- α-quartz GeO2, neutral O interstitial, 27-atom supercell: DFT (PBEsol) largest shift of a host atom 0.528 Å
- HfO6Pb2Ti (space group Cm, no. 8), neutral vacant O site (next to 1 Hf), 30-atom supercell: DFT (PBE) largest shift of a host atom 0.527 Å
- AlB2-type B2Nb, neutral B interstitial, 24-atom supercell: DFT (r2SCAN) largest shift of a host atom 0.719 Å
- Hg4GaVO8 (space group F222), neutral Cu interstitial, 28-atom cell: DFT (PBEsol) largest shift of a host atom 0.601 Å
- CGe3Si3Sn (space group R3m, no. 160), neutral Si antisite on the C site, 32-atom supercell: DFT (PBE) largest shift of a host atom 0.358 Å
- Na5NiSO2 (space group P4/mmm), neutral N interstitial, 36-atom cell: DFT (PBEsol) largest shift of a host atom 0.959 Å
- L12 NiPt3 (space group Pm-3m, no. 221), neutral O in an interstitial position, 32-atom supercell: DFT (PBEsol) largest shift of a host atom 0.327 Å
- MoTe4W (space group P-6m2, no. 187), neutral H in an interstitial position, 24-atom supercell: PBE+D3(BJ) largest shift of a host atom 0.061 Å